Computed values

* Au6InSb (space group P4/mmm): DFT-r2SCAN intraband plasma frequency 5.92 eV, rms electron group velocity at E$_F$ 8.59 ×10⁵ m/s, resistivity–mean free path product (ρλ) 12.6 ×10⁻¹⁶ Ω m², minimum plasma frequency 5.12 eV, Drude plasma energy (maximum over directions) 6.29 eV, product of resistivity and electron mean free path along the most favourable axis 11.4 ×10⁻¹⁶ Ω m²
* La$_3$AuAl$_3$Sn$_2$ (space group P-62m): DFT-r2SCAN intraband plasma frequency 2.95 eV, rms electron group velocity at E$_F$ 4.26 ×10⁵ m/s, resistivity–mean free path product (ρλ) 25.1 ×10⁻¹⁶ Ω m², minimum plasma frequency 2.40 eV, Drude plasma energy (maximum over directions) 3.18 eV, product of resistivity and electron mean free path along the most favourable axis 22.0 ×10⁻¹⁶ Ω m²
* TaNiRuPd (space group Pmmm): DFT-r2SCAN intraband plasma frequency 4.08 eV, rms electron group velocity at E$_F$ 4.07 ×10⁵ m/s, resistivity–mean free path product (ρλ) 14.1 ×10⁻¹⁶ Ω m², minimum plasma frequency 3.53 eV, Drude plasma energy (maximum over directions) 4.93 eV, product of resistivity and electron mean free path along the most favourable axis 9.60 ×10⁻¹⁶ Ω m²
* CeScSi3 (space group Cmcm): DFT-r2SCAN intraband plasma frequency 1.88 eV, rms electron group velocity at E$_F$ 1.93 ×10⁵ m/s, resistivity–mean free path product (ρλ) 30.9 ×10⁻¹⁶ Ω m², minimum plasma frequency 1.40 eV, Drude plasma energy (maximum over directions) 2.51 eV, product of resistivity and electron mean free path along the most favourable axis 18.9 ×10⁻¹⁶ Ω m²
* La2ScRh3Sb4 (space group P-4m2): DFT-r2SCAN intraband plasma frequency 3.02 eV, rms electron group velocity at E$_F$ 4.31 ×10⁵ m/s, resistivity–mean free path product (ρλ) 25.0 ×10⁻¹⁶ Ω m², minimum plasma frequency 1.46 eV, Drude plasma energy (maximum over directions) 3.56 eV, product of resistivity and electron mean free path along the most favourable axis 18.7 ×10⁻¹⁶ Ω m²
* Cr$_6$Rh$_5$Pt (space group Immm): DFT-r2SCAN intraband plasma frequency 4.66 eV, rms electron group velocity at E$_F$ 3.31 ×10⁵ m/s, resistivity–mean free path product (ρλ) 8.32 ×10⁻¹⁶ Ω m², minimum plasma frequency 4.50 eV, Drude plasma energy (maximum over directions) 4.77 eV, product of resistivity and electron mean free path along the most favourable axis 7.74 ×10⁻¹⁶ Ω m²
* CrTeS$_4$ (space group P2/m): r2SCAN+rVV10 intraband plasma frequency 0.33 eV, rms electron group velocity at E$_F$ 1.22 ×10⁵ m/s, resistivity–mean free path product (ρλ) 705 ×10⁻¹⁶ Ω m², minimum plasma frequency 0.11 eV, Drude plasma energy (maximum over directions) 0.47 eV, product of resistivity and electron mean free path along the most favourable axis 378 ×10⁻¹⁶ Ω m²
* Ti$_3$PtN (space group R-3c): DFT-r2SCAN intraband plasma frequency 2.21 eV, rms electron group velocity at E$_F$ 2.33 ×10⁵ m/s, resistivity–mean free path product (ρλ) 26.6 ×10⁻¹⁶ Ω m², minimum plasma frequency 2.07 eV, Drude plasma energy (maximum over directions) 2.28 eV, product of resistivity and electron mean free path along the most favourable axis 25.8 ×10⁻¹⁶ Ω m²
* Mg$_4$NiPt$_5$ (space group P4/mmm): DFT-r2SCAN intraband plasma frequency 5.96 eV, rms electron group velocity at E$_F$ 6.77 ×10⁵ m/s, resistivity–mean free path product (ρλ) 12.1 ×10⁻¹⁶ Ω m², minimum plasma frequency 5.30 eV, Drude plasma energy (maximum over directions) 6.26 eV, product of resistivity and electron mean free path along the most favourable axis 10.5 ×10⁻¹⁶ Ω m²
* ScCoGa (space group P-62m): DFT-r2SCAN intraband plasma frequency 2.05 eV, rms electron group velocity at E$_F$ 2.09 ×10⁵ m/s, resistivity–mean free path product (ρλ) 26.7 ×10⁻¹⁶ Ω m², minimum plasma frequency 1.98 eV, Drude plasma energy (maximum over directions) 2.18 eV, product of resistivity and electron mean free path along the most favourable axis 24.5 ×10⁻¹⁶ Ω m²
* SrSn$_6$Bi$_2$ (space group C2/m): r2SCAN+rVV10 intraband plasma frequency 3.76 eV, rms electron group velocity at E$_F$ 7.13 ×10⁵ m/s, resistivity–mean free path product (ρλ) 27.4 ×10⁻¹⁶ Ω m², minimum plasma frequency 2.31 eV, Drude plasma energy (maximum over directions) 4.62 eV, product of resistivity and electron mean free path along the most favourable axis 19.4 ×10⁻¹⁶ Ω m²
* CaPdCu$_2$Ga$_4$ (space group R-3m): DFT-r2SCAN intraband plasma frequency 5.71 eV, rms electron group velocity at E$_F$ 8.35 ×10⁵ m/s, resistivity–mean free path product (ρλ) 13.2 ×10⁻¹⁶ Ω m², minimum plasma frequency 1.51 eV, Drude plasma energy (maximum over directions) 6.91 eV, product of resistivity and electron mean free path along the most favourable axis 9.16 ×10⁻¹⁶ Ω m²
* Sr$_2$CdTcO$_6$ (space group P-1): DFT-r2SCAN intraband plasma frequency 0.29 eV, rms electron group velocity at E$_F$ 0.74 ×10⁵ m/s, resistivity–mean free path product (ρλ) 470 ×10⁻¹⁶ Ω m², minimum plasma frequency 0.25 eV, Drude plasma energy (maximum over directions) 0.32 eV, product of resistivity and electron mean free path along the most favourable axis 398 ×10⁻¹⁶ Ω m²
* Zr4RhCu (space group P4/mmm): DFT-r2SCAN intraband plasma frequency 3.62 eV, rms electron group velocity at E$_F$ 4.07 ×10⁵ m/s, resistivity–mean free path product (ρλ) 16.1 ×10⁻¹⁶ Ω m², minimum plasma frequency 2.77 eV, Drude plasma energy (maximum over directions) 3.97 eV, product of resistivity and electron mean free path along the most favourable axis 13.3 ×10⁻¹⁶ Ω m²
* Ba$_7$In$_{10}$ (space group R-3m): DFT-r2SCAN intraband plasma frequency 1.65 eV, rms electron group velocity at E$_F$ 2.97 ×10⁵ m/s, resistivity–mean free path product (ρλ) 58.0 ×10⁻¹⁶ Ω m², minimum plasma frequency 1.39 eV, Drude plasma energy (maximum over directions) 1.77 eV, product of resistivity and electron mean free path along the most favourable axis 51.4 ×10⁻¹⁶ Ω m²
* Ni$_2$CoSe$_4$ (space group C2/m): DFT-r2SCAN intraband plasma frequency 2.44 eV, rms electron group velocity at E$_F$ 3.21 ×10⁵ m/s, resistivity–mean free path product (ρλ) 28.5 ×10⁻¹⁶ Ω m², minimum plasma frequency 1.81 eV, Drude plasma energy (maximum over directions) 2.97 eV, product of resistivity and electron mean free path along the most favourable axis 20.0 ×10⁻¹⁶ Ω m²
* Rh3Pt2Cu (space group C2/m): DFT-r2SCAN intraband plasma frequency 4.24 eV, rms electron group velocity at E$_F$ 2.92 ×10⁵ m/s, resistivity–mean free path product (ρλ) 9.13 ×10⁻¹⁶ Ω m², minimum plasma frequency 3.99 eV, Drude plasma energy (maximum over directions) 4.36 eV, product of resistivity and electron mean free path along the most favourable axis 8.62 ×10⁻¹⁶ Ω m²
* Y3Zn4Ga4 (space group Immm): DFT-r2SCAN intraband plasma frequency 4.16 eV, rms electron group velocity at E$_F$ 5.37 ×10⁵ m/s, resistivity–mean free path product (ρλ) 16.3 ×10⁻¹⁶ Ω m², minimum plasma frequency 2.77 eV, Drude plasma energy (maximum over directions) 5.21 eV, product of resistivity and electron mean free path along the most favourable axis 9.95 ×10⁻¹⁶ Ω m²
* Ti$_2$V$_2$C$_3$ (space group C2/m): DFT-r2SCAN intraband plasma frequency 3.42 eV, rms electron group velocity at E$_F$ 3.54 ×10⁵ m/s, resistivity–mean free path product (ρλ) 16.0 ×10⁻¹⁶ Ω m², minimum plasma frequency 2.66 eV, Drude plasma energy (maximum over directions) 4.10 eV, product of resistivity and electron mean free path along the most favourable axis 11.6 ×10⁻¹⁶ Ω m²
* Hf$_6$NiSi$_2$ (space group P-62m): DFT-r2SCAN intraband plasma frequency 3.71 eV, rms electron group velocity at E$_F$ 3.78 ×10⁵ m/s, resistivity–mean free path product (ρλ) 13.9 ×10⁻¹⁶ Ω m², minimum plasma frequency 2.17 eV, Drude plasma energy (maximum over directions) 5.65 eV, product of resistivity and electron mean free path along the most favourable axis 6.09 ×10⁻¹⁶ Ω m²
* Sc$_6$In$_2$C (space group Fm-3m): DFT-r2SCAN intraband plasma frequency 2.10 eV, rms electron group velocity at E$_F$ 2.44 ×10⁵ m/s, resistivity–mean free path product (ρλ) 28.5 ×10⁻¹⁶ Ω m², charge-current spin polarization P$_j$ 40 %
* MnCu$_6$Ge$_2$ (space group C2/m): DFT-r2SCAN intraband plasma frequency 4.24 eV, rms electron group velocity at E$_F$ 5.42 ×10⁵ m/s, resistivity–mean free path product (ρλ) 16.1 ×10⁻¹⁶ Ω m², minimum plasma frequency 3.77 eV, Drude plasma energy (maximum over directions) 4.76 eV, product of resistivity and electron mean free path along the most favourable axis 13.5 ×10⁻¹⁶ Ω m²
* LaNiAl$_4$ (space group Cmcm): DFT-r2SCAN intraband plasma frequency 4.05 eV, rms electron group velocity at E$_F$ 5.72 ×10⁵ m/s, resistivity–mean free path product (ρλ) 18.7 ×10⁻¹⁶ Ω m², minimum plasma frequency 3.11 eV, Drude plasma energy (maximum over directions) 4.84 eV, product of resistivity and electron mean free path along the most favourable axis 13.1 ×10⁻¹⁶ Ω m²
* La2AuZn (space group Fm-3m): DFT-r2SCAN intraband plasma frequency 4.77 eV, rms electron group velocity at E$_F$ 5.89 ×10⁵ m/s, resistivity–mean free path product (ρλ) 13.8 ×10⁻¹⁶ Ω m²